Calculated properties

Compound & Symmetry & Theory & Largest electro-optic tensor element r$_{ij}$ [pm/V] & Largest EO figure of merit n³r [pm/V] & Largest n³r divided by the dielectric constant along the field [pm/V] \\
\hline
Al$_{10}$ZnO$_{16}$ & No. 160 & r2SCAN & 0.24 & 1.26 & 0.15 \\
Ba5P2OS & Cmc21 & r2SCAN and r2SCAN+rVV10 & 6.09 & 108 & 5.10 \\
MgCaSrP$_2$ & No. 36 & r2SCAN and r2SCAN+rVV10 & 2.10 & 39.0 & 2.48 \\
SnTiZr$_2$O$_8$ & No. 3 & r2SCAN & 6.11 & 61.3 & 3.21 \\
BaSn3O4 & P-62c & r2SCAN & 2.25 & 28.1 & 2.37 \\
Cu2CrS4 & I-42m & r2SCAN and r2SCAN+rVV10 & 5.80 & 149 & 17.3 \\
Cu$_2$SrSiS$_4$ & No. 121 & r2SCAN & 1.73 & 26.3 & 2.60 \\
wurtzite cadmium telluride & - & r2SCAN and r2SCAN+rVV10 & 6.10 & 122 & 11.7 \\